Simulation summary

Formula  System  Method  Remark  Result
Si-terminated C54-TiSi₂(111) slab with one Rh-for-Si substitution in its top atomic layer  a < b < c setting  r2SCAN+rVV10 on rescaled rev-vdW-DF2 geometries  the same calculation in rev-vdW-DF2 missed its lab check on pure metals; the clean surface is partly reconstructed  substitution energy (Rh taken from solid Rh, Si returned to solid Si) 0.43 eV; segregation energy (from the like site 4.4 Å deep, negative if this site is favored) -0.05 eV
Cu_Mo in the outermost atomic layer of Mo(111)  -  rev-vdW-DF2  this method missed its lab check on pure metals  substitution energy (Cu taken from solid Cu, Mo returned to solid Mo) -0.27 eV